First-principles data

compound	symmetry	system	theory	remark	result
Mo2AlC	R3m	-	r2SCAN	-	cell volume per atom 13.2 Å³/atom
VNi3Se4	P-43m	-	HSE06	-	D(E) averaged from about 0.4 eV below to about 0.4 eV above E_F 0.712 states/eV per atom
In6Ga2PNAs6	P1	-	PET-MAD-S 1.6 (machine-learned potential)	-	cell volume per atom 24.8 Å³/atom
brownmillerite Sr2In2O5	Ima2	substitutional phosphorus on the oxygen site (site 1 of 3), substitution level 1/20	evGW@r2SCAN	doubtful	calculated maximum gap around the Fermi energy 1.455 eV